Calculated properties

PBEsol+U predicts that Pb₂UCoO₆ (space group Fm-3m, no. 225) has a magnetization M of 0.3 μB/atom. r²SCAN+D3(BJ) predicts that In₂Al₂Ga₂Te₅Se (space group Cm, no. 8) has a formation energy per atom of -0.5 eV per atom. WC gives SC16 gallium(III) arsenide (001) (space group Pa-3, no. 205) (6.9 Å film) (remark: doubtful: it includes the strain energy of another functional's geometry) a surface energy per unit area of 0.4 J/m2. Measurements on GaAs (F-43m) find a surface energy of 0.73 J/m² (single crystal, (110) face, indentation bend fracture). LAK gives neutral antisite Ti on the Ta sublattice in Ti₂Ta₃Ge₃ (space group P6₃/mcm, no. 193) (32-atom cell, from the pure elements) (remark: doubtful: it includes the strain energy of another functional's geometry) an E_form of -0.8 eV.